Simulation summary

| Formula | Symmetry | Case | Theory | Remark | Result |
|---|---|---|---|---|---|
| cyclo[C(C(C)(CH3))CCC(CH2)CHCH] adsorbed on Ru(0001) | - | - | RPBE//rev-vdW-DF2 | the same calculation in rev-vdW-DF2 missed its lab check | E_f (vs. CH4(g), H2(g)) 12.30 eV |
| elementary step NH3* + F* ⟶ NH2* + HF* on F-precovered Mo(110) at 7.1 F per nm² | - | slab area 1.12 × 10⁻¹⁴ cm² per cell | r2SCAN+rVV10//rev-vdW-DF2 | the same calculation in rev-vdW-DF2 missed its lab check on clean surfaces' barriers; the layer rearranges into a higher form than its reference, and a lower one may exist | activation barrier from reactants adsorbed at infinite separation 0.94 eV; difference in gas-referenced transition-state energy between the covered and clean surfaces (covered − clean) 0.07 eV |
| 4H-carborundum | - | carbon divacancy (V_C–V_C), lowest-energy configuration for each charge state | HSE | not checked against measurements | defect relaxation volume for q = 0 -2.4 Å³; slope of the defect formation energy versus biaxial strain in the (001) plane (tensile positive) for charge state 0 112 meV/%; dE_f/dε for uniaxial stress ∥ [100] (ε > 0 in tension, q = 0, min. over orientations) -92 meV/%; rate of change of the formation energy with uniaxial-stress tensile strain along [100], q = 0, highest value over orientations 189 meV/% |
| zinc-blende-type AlN alloyed with La at a cation fraction of 16.7% | - | fully relaxed, single Al40La8N48 SQS | GGA-PBEsol | not checked against measurements | relative energy with respect to the wurtzite phase 1.8 meV per formula unit |
| Rh | Fm-3m | N migration by the interstitial mechanism, under 1 bar each of NH3 and H2, as if the solution stayed dilute and no compound formed | r2SCAN+rVV10 + harmonic transition-state theory on rescaled r2SCAN geometries and vibrations | the same calculation in r2SCAN missed its lab check on diffusivities | log10 permeability in atoms/(m·s) at 100 °C -24.9; log10 permeability in atoms/(m·s) at 400 °C -3.2; log10 permeability in atoms/(m·s) at 800 °C 7.1 |
| wurtzite Al0.75Sc0.25N with Gd on 4.17% of the cation sites | - | stress-free, one quasi-random Al34Sc12Gd2N48 cell | HSE | the same calculation in r2SCAN+rVV10 missed its lab check | ε_∞ perpendicular to c 4.73; ε_∞ parallel to c 4.90 |
| B-substituted wurtzite AlN (25% cation-site substitution) | - | single-domain, fully relaxed Al36B12N48 supercell, one special quasi-random structure | r2SCAN+rVV10 | not checked against measurements | C11 454 GPa; C12 152 GPa; C13 120 GPa; C33 406 GPa; C44 136 GPa |
| H interstitial at SiO2/4H-SiC interfaces on the two polar faces | - | 4.6 Å into the 4H-SiC from interface 1, the Si face, (0001), of 4H-SiC against SiO2, bonded to 1 C + 1 Si at charge +1, bonded to 3 Si at charge -1, Fermi level at the VBM of 4H-SiC, against H2 molecules | HISS | one site in one model; its depth differs with its charge; not checked against measurements | formation energy (q = -1) 4.50 eV |
| the 180° domain wall on (100) in polar orthorhombic (Pca21) Hf0.5Zr0.5O2 | - | with the tetragonal pattern reversed and the polar layers in register, cations ordered in planes that alternate along c, at -2% biaxial strain across the polar axis | HSE06 on r2SCAN+rVV10 geometries | not checked against measurements | γ_DW 206 mJ/m²; energy barrier for rigid translation of the entire wall by one step, O crossing the cation plane 46.1 mJ/m² |
| CuAu-I ordered GaInAs2 | P-4m2, tetragonal | interstitial magnesium, ordered phase of the alloy, lowest-energy point on the hopping path | HSE | a rival form or path lies close; not checked against measurements | relaxation volume for q = +2, E_F at the VBM 22.7 Å³; charge-state +2 relaxation volume, Fermi level pinned to the conduction band edge 56.0 Å³ |
| densified non-crystalline SiO2 | - | reaction Si-O + H2O → Si-OH + H-O of one molecule with one Si-O bond, at a typical Si–O–Si linkage of 143°, breaking bond 1.61 Å, target Si bonded to 4 O, leaving O to 2 Si | r2SCAN+rVV10 | barely checked against measurements; the glass is a bond-switching model; probably about 0.2 eV too low, to judge by coupled cluster on molecules | reaction barrier measured from the free molecule and the empty glass 1.59 eV |
| gaseous GeMe(NH2)2 | - | name: diamido(methyl)germanium | ωB97X-D3(BJ) | - | vibrational zero-point energy 2.393 eV |
| Sn-O bond breaking by F⁻(aq) in SnO2 modeled as a Sn(OH)3-OSn(OH)3 cluster | - | no further explicit waters, etchant at 1 mol/L, a path on which the metal first binds the new group | PBE0-D3(BJ)/SMD//B3LYP-D4 | this method missed its lab check; in ωB97M-V/SMD it lies below a neighboring minimum, so is no barrier from that side; includes the metal's uptake of water; the metal may hold too few waters; with so few waters the separated reactants lie too high, so the etchant seems too reactive; forms with a further bridge, which can be much lower, were left out | Gibbs free energy of the first transition state (Sn-F bond formation) relative to the separated reactants at 25 °C -51.9 kJ mol⁻¹ |
| ferroelectric orthorhombic hafnium dioxide | - | carbon–titanium complex (C_O–Ti_Hf), lowest-energy configuration for each charge state | DD-r2SCAN | its two charges lie on unlike sites or axes; not checked against measurements | (2+/2-) level relative to the valence band maximum 3.71 eV; dε(+2/-2)/dP, referenced to the VBM 7 meV/GPa; pressure coefficient of E_C − ε(+2/-2) 4 meV/GPa |
| amorphous oxide with a metal composition of In:Ga:Zn = 1:3:2 | - | O atom (neighbours Ga at 1.82 Å (which has 4 O), Ga at 1.87 Å (5 O), Zn at 2.01 Å (5 O); 3.31 Å from the defect) at an O vacancy (charge +2; the missing O was bonded to 1 In, 1 Ga and 1 Zn; nearest metals In at 2.4 Å, Zn at 2.4 Å, Ga at 3.2 Å, Ga at 3.3 Å and In at 3.4 Å) | r²SCAN | such values missed their lab check; a learned potential made the glass; includes a lasting rearrangement of the glass | ¹⁷O quadrupolar coupling constant C_Q 5.72 MHz; electric-field-gradient (EFG) asymmetry η 0.40 |
| CF2Cl + Cl⁻ channel of DEA to gaseous CF2Cl2 | - | - | CCSD(T)//ωB97X-D3(BJ) | not checked against measurements | thermochemical onset at 0 K -0.08 eV |
| bare α-Al2O3(0001) | - | Br atom (in Br3Si; bonded to Si, and to Al of the surface; one of 3 alike) of reacted SiBr4 (split into Br3Si (on Al and O) and Br (on Al)), coverage 0.73 per nm² | r2SCAN+rVV10 | other products may be lower | d(Br–Si) 2.48 Å; distance from adsorbate Br to the bonded surface Al atom 2.44 Å; Δz above the uppermost heavy atom of the adsorbate-free surface 2.7 Å |
| wurtzite GaN co-doped with Zn (16.7% of cation sites) and Si (16.7% of cation sites) | - | film orientation (0001), -2% biaxial strain, single quasi-random Ga32Zn8Si8N48 supercell, mono-domain | LDA | not checked against measurements | C11 393 GPa; C12 169 GPa; C13 115 GPa; C33 446 GPa; C44 90 GPa |
| Ca-doped monoclinic Hf0.5Zr0.5O2 (P21/c) with Ca on 6.25% of cation sites and charge-compensating vacancies on 3.12% of O sites | - | fully relaxed, single Hf15Zr15Ca2O62 SQS | r2SCAN+rVV10 | not checked against measurements | smallest pseudocubic lattice constant 5.128 Å; length of the middle pseudocubic axis 5.217 Å; long-axis lattice parameter of the pseudocubic cell 5.298 Å |
| gas-phase reaction ZnH2 + H2O → ZnH(OH) + H2 | - | - | r2SCAN-D4//PBE0-D3(BJ) | not checked against measurements; the barrier from the reactants' complex may be much higher | ΔH^‡ at 298 K for one step, referenced to isolated reactants 50.5 kJ mol⁻¹ |
| amorphous oxide of Ga and Zn in the atomic ratio 1:2 | - | O atom (bonded to 2 Ga and 1 Zn; to 2 Ga and 2 Zn without the defect; 3.30 Å from the defect) at an O vacancy (charge 0; the missing O was bonded to 1 Ga and 2 Zn; nearest metals Ga at 1.5 Å, Zn at 1.6 Å, Zn at 2.0 Å, Ga at 3.1 Å and Zn at 3.6 Å) | r²SCAN | such values missed their lab check; a learned potential made the glass | ¹⁷O quadrupolar coupling constant C_Q 4.37 MHz; electric-field-gradient (EFG) asymmetry η 0.15 |
| SiCl4 adsorbed on bare W-terminated WC(0001) | - | associative (non-dissociative) adsorption at 1.14 nm⁻² | r2SCAN+rVV10 | this method missed its lab check; at best metastable, as a reacted form is lower in r2SCAN+rVV10 | adsorption energy, defined as E(adsorbate/surface) − E(surface) − E(free adsorbate) -0.82 eV |
| Ag | Fm-3m | r2SCAN structure | LAK | - | ρ₀λ figure of merit in the constant-mean-free-path approximation 8.51 ×10⁻¹⁶ Ω m² |
| amorphous Si2N2O | - | one Ne atom, at one cell's lowest site, centred 3.19 Å from the nearest atom of the undisturbed glass, closest contact Ne to O 3.19 Å | r2SCAN+rVV10 | not checked against measurements; a learned potential made the glass | ΔE_sol (free gas → dissolved state, negative if exothermic) -0.19 eV; ZPE term in the dissolution energy 0.01 eV |
| dimer-reconstructed Si(100)-(2×1) surface with each dimer atom capped by one Cl | - | etch step (*Si)GeCl3 → *SiCl + GeCl2(g) (GeCl2 leaving; once the site has reacted with 2 Cl2; Ge in place of the reacting Si atom), periodic surface cell, 1.18 nm² in area | r2SCAN+rVV10 | this method missed its lab check on barriers; includes the strain of a crowded layer | E_act relative to an intermediate state 0.27 eV; reverse activation energy from the adsorbed products 0.82 eV; effective barrier including desorption, defined as the largest rise from any state to a later state 0.36 eV |
| gas-phase reaction GaF2Cl → GaFCl + F | - | - | a collision-limit estimate on ωB97M-V//PBE0-D3(BJ) | not checked against measurements | log10(k∞,max/s⁻¹) at 200 °C -37.6; log10(k∞,max/s⁻¹) at 300 °C -28.0; log10(k∞,max/s⁻¹) at 400 °C -21.3 |
| rutile-type iridium(IV) oxide | - | relaxed using the r2SCAN functional | r2SCAN + Boltzmann transport with a constant mean free path | this method missed its lab check | apparent carrier density 1/(e·abs(⟨R_H⟩)) at 295 K 8.08 ×10²² cm⁻³; μ_H(295 K) per nm of mean free path 0.646 cm² V⁻¹ s⁻¹ |
| the gas-phase reaction Te(OtBu)2 + NH3 → Te(NH2)(OtBu) + tBuOH | - | - | ωB97M(2)//PBE0-D3(BJ) | not checked against measurements | heat of reaction at 298 K (ΔH, negative if exothermic) 13.4 kJ mol⁻¹ |
| the reaction N2H4* → NH2NH* + H* on Ir(211) | - | - | optB88-vdW//rev-vdW-DF2 | the same calculation in rev-vdW-DF2 missed its lab check | E_TS − E_IS, with the adsorbed reactant as initial state 0.70 eV; E_a,app (from the gas-phase reactant) -1.31 eV |
| HI/CoSi2(110) with mixed Co/Si termination | - | - | optB88-vdW//rev-vdW-DF2 | the same calculation in rev-vdW-DF2 missed its lab check on binding energies; some starts fell apart, so it may be short-lived | Gibbs adsorption energy within the harmonic approximation at 200 °C and 10 Pa 0.49 eV; Gibbs adsorption energy within the harmonic approximation at 300 °C and 10 Pa 0.70 eV; Gibbs adsorption energy within the harmonic approximation at 400 °C and 10 Pa 0.91 eV |
| aqueous SiH(GeH3)2-GeH3 + HF2⁻ reaction (Si–Ge cleavage, SiGe cluster model) | - | associative pathway, 3 additional explicit waters, etchant concentration 1 mol/L | ωB97M-V/SMD//B3LYP-D4 | this method missed its lab check; rough, as its top isn't a saddle; ωB97M-V's barriers for Ge and SiGe are far above those from measured etch rates | largest free energy barrier at 25 °C measured from the reactants or any preceding minimum 88.7 kJ mol⁻¹; base-10 logarithm of the per-bond Eyring rate in s⁻¹ at 25 °C and an etchant concentration of 1 mol L⁻¹ -2.8; log_10 of the per-bond second-order Eyring rate constant (M⁻¹ s⁻¹) at 25 °C in the dilute limit -2.8 |
| β-Si3N4(0001) with 6.0 NH2 and 6.0 NH per nm² | - | C atom (in C4H11NSi; bonded to 2 H, N and C) of the adsorbed product of the step N-SiH2(NEt2)* + H → N-SiH2(NEtCHMe)* + H2 (earlier: SiH2(NEt2)2 binds at N-H and loses NEt2 as HNEt2), coverage 0.67 per nm² | r2SCAN ΔSCF on r2SCAN+rVV10 geometries | not checked against measurements; the product may have lower forms | core-level C 1s binding-energy shift (relative to C bonded to 2 H, N and C in gaseous SiH2(NEt2)2) -1.13 eV; initial-state part of the C 1s shift (relative to C bonded to 2 H, N and C in gaseous SiH2(NEt2)2) -0.23 eV; final-state (screening) part of the C 1s shift (relative to C bonded to 2 H, N and C in gaseous SiH2(NEt2)2) -0.90 eV |